Calculated properties

[SCAN] indium gallium aluminum antimonide InGaAlSb3 (P3m1), (11-20) slab, 6.6 Å film (remark: doubtful: it includes the strain energy of another functional's geometry): E_surf = 0.57 J/m^2
[MACE-MPA-0 (machine-learned potential)] SnGe3Si3 (Imm2), neutral vacant Sn site (next to 2 Ge and 2 Si), 28-atom cell, from the pure elements: formation energy E_f = 1.89 eV
[GGA-PBE] RuIr (Pmmn), (001) surface, 4.7 Å film: E_surf = 3.50 J/m^2
[r²SCAN+D3(BJ)] Ga4Se3S (Cm), sheet, 2 layers (remark: doubtful): E_vac − E_CBM = 3.62 eV
[PBE0@PBE] LaLuO3 (P3m1), (11-20) surface, 5.6 Å film: IP = 5.83 eV
[HSEsol] In2AlP2As (P3m1), (11-20) slab, 6.2 Å film: theoretical minimum vertical band gap = 1.339 eV
[GGA-PBEsol] TaNbO5 (Cm): ΔE_f = -2.81 eV per atom
[GGA-PBE] antimony(III) iodide, nanosheet: IP = 6.24 eV